DFT results

HSE run on α-Al2O3 in R-3c, Pt on Al's site, charge -1, spin 1, about C3 symmetry, nucleus: O with 3 Al at 1.79 to 1.92 Å and 1 Pt at 2.09 Å, 2.09 Å from the atom with the most spin, mean of 3 alike finished: PAW-sphere p spin population of the atom = 0.075 electrons
HSE run on HfO2 in Pca21, Zr on Hf's site next to Zr on Hf's site, charge -1, spin 1/2, about C1 symmetry, nucleus: O with 2 Hf at 2.11 to 2.12 Å and 2 Zr at 2.20 to 2.26 Å, 2.2 Å from the atom with the most spin (remark: the electron may be partly the host's own) finished: PAW-sphere p spin population of the atom = 0.019 electrons
HSE run on GaN (gallium mononitride), lithium substitutional on gallium next to a sulfur substitutional on nitrogen, charge 0, spin 1/2, about Cs symmetry, nucleus: N with 3 Ga at 1.94 to 1.97 Å and 1 Li at 2.23 Å, with the most spin finished: PAW-sphere p spin population of the atom = 0.519 electrons
HSE run on baddeleyite (zirconium(IV) oxide), rhodium substitutional on zirconium, charge -2, spin 1/2, about C1 symmetry, nucleus: O with 2 Zr at 1.98 to 2.00 Å and 1 Rh at 2.19 Å, 2.19 Å from the atom with the most spin (remark: this charge is never the stable one) finished: PAW-sphere p spin population of the atom = 0.069 electrons